Simulation summary

A Ga atom (bonded to 4 O at 1.81 to 1.90 Å) (the higher in coupling of 2 such) in amorphous InGaZnO4 (defect-free, quenched sample 5) was studied in HSE06 on r2SCAN geometries (remark: such values missed their lab check; a learned potential made the glass), where its quadrupole interaction constant C_Q of the ⁷¹Ga nucleus equals 18.2 MHz.